1. K2YBiS4 (P2/m, #10): r²SCAN+D3(BJ)-ATM (remark: doubtful: it includes the strain energy of another functional's geometry) formation enthalpy -1.65 eV atom⁻¹